Crystal  Space group  Theory  Mean atomic volume [A^3/atom]
TlCdBrCl2  Cmcm  r²SCAN+rVV10  29.2
CuZn2SnSe4  I-42m  r²SCAN+rVV10  24.1
Ti6ZnBi2  P-62m  r2SCAN  18.8
Fe3NiAl4  P2/m  r2SCAN  12.3
Y6Mg23Ga  Fm-3m  r2SCAN  24.5
C19H19NS  P21  r²SCAN+rVV10  9.6
CaSc4Ag5  P4/mmm  r2SCAN  20.8
La2(SeO4)3  C2/c  r2SCAN  16.2